First-principles data

* cubic GaAs, N–vacancy complex (N_As–v_As), charge 0, spin 1/2, about C1 symmetry, nucleus: As with 4 Ga at 2.43 to 2.56 Å, 2.56 Å from the atom with the most spin: PBEsol on HSE06 geometries (remark: this charge is never the stable one; the isotropic part lacks core polarization; in a test radical the isotropic part was over 25% off the all-electron value) ⁷⁵As isotropic hfcc 145 MHz, axial component T of the As-75 hyperfine tensor (A∥ = a_iso + 2T) 19.4 MHz
* quartz (SiO2) (space group #154), As–F complex (As_Si–F_O), charge +1, spin 1/2, about C1 symmetry, nucleus: As with 3 O at 1.69 to 1.72 Å, part of the defect and with the most spin: r2SCAN on HSE06 geometries (remark: this charge is never the stable one; the isotropic part lacks core polarization; in a test radical the isotropic part was over 25% off the all-electron value) ⁷⁵As isotropic hfcc 3265 MHz, axial component T of the As-75 hyperfine tensor (A∥ = a_iso + 2T) 124 MHz